DFT results

Task: estimate the SCAN result for an atomically thin sheet of Sb4Se3Te3 in No. 12 (1L) (remark: doubtful: it includes the strain energy of another functional's geometry).
Answer: formation energy per atom -0.14 eV atom⁻¹

Q: What does LDA give for Co3Ni3Sn4Te3S in No. 8 (remark: doubtful: it includes the strain energy of another functional's geometry)?
A: The formation energy per atom is -0.20 eV atom⁻¹.

Q: What does WC give for Ga2Se3 (gallium(III) selenide) in No. 167?
A: The formation energy per atom is -0.46 eV atom⁻¹.
Experiment gives Ga2Se3 (cubic, F-43m) a formation enthalpy of -408.8 kJ/mol, or -0.8474 eV/atom (298 K).

Task: estimate the MACE-MPA-0 (machine-learned potential) result for an atomically thin sheet of MnSnH3 in No. 63 (1L) (remark: doubtful: it includes the strain energy of another functional's geometry).
Answer: formation energy per atom 0.15 eV atom⁻¹

Q: What does PBE give for ScAlO3 (scandium aluminate) in No. 8?
A: The formation energy per atom is -3.16 eV atom⁻¹.

Task: estimate the PBEsol result for HgPb2Sn in No. 8.
Answer: formation energy per atom 0.00 eV atom⁻¹

Q: What does PBEsol give for HfZr2Ni3Al3 in Amm2?
A: The formation energy per atom is -0.66 eV atom⁻¹.

Q: What does PBEsol give for Cs2SnBr3I3 in No. 42?
A: The formation energy per atom is -1.26 eV atom⁻¹.

Q: What does MACE-MPA-0 (machine-learned potential) give for ZnBi2Te4 in No. 166 (remark: doubtful: it includes the strain energy of another functional's geometry)?
A: The formation energy per atom is -0.25 eV atom⁻¹.

Q: What does revPBE give for RuNiGe2 in P21 (remark: doubtful: it includes the strain energy of another functional's geometry)?
A: The formation energy per atom is -0.18 eV atom⁻¹.

Q: What does LDA give for C40 TaSi2 in P6222 (remark: doubtful: it includes the strain energy of another functional's geometry)?
A: The formation energy per atom is -0.56 eV atom⁻¹.
When it is measured, the formation enthalpy is -28 kcal/mol, or -0.405 eV/atom (298 K).

Q: What does PBE give for ScNbN2O in No. 65?
A: The formation energy per atom is -1.83 eV atom⁻¹.